{"formula": "Co3 I1 O14 Y4", "sg": "R3̄m", "xc": "r2SCAN+U", "V/N [Å³ per atom]": 11.7}
{"formula": "Ag1 B1 I4", "sg": "Cmcm", "xc": "HSE", "calculated E_gap [eV]": 2.31}
{"formula": "Cd1 Mn3 O8 Ti2", "sg": "C222₁", "xc": "r2SCAN+U", "V/N [Å³ per atom]": 12.0}
{"formula": "C1 Cs4 I3 N1", "sg": "Cm", "xc": "HSE", "calculated smallest valence-to-conduction band separation at the same k-point [eV]": 5.00}
{"formula": "Mo1 N3 Y2", "sg": "Pm", "xc": "r²SCAN", "mass per unit volume [g/cm³]": 6.79, "decomposition energy ΔE_d (compound minus competing phases) [meV/atom]": 62, "cohesive energy (E_coh) [eV per atom]": 6.17, "D(E_F) [per eV per atom]": 0.10}
{"formula": "As2 C2 Ca1", "sg": "Pm", "xc": "r²SCAN", "V/N [Å³ per atom]": 17.7}
{"formula": "Co3TiS5", "sg": "P-3m1", "xc": "r2SCAN+rVV10", "V/N [Å³ per atom]": 14.9}
{"formula": "Mg3TcRuIn5", "sg": "R3m", "case": "no spin", "xc": "r²SCAN", "ΔH_f [eV per atom]": -0.12}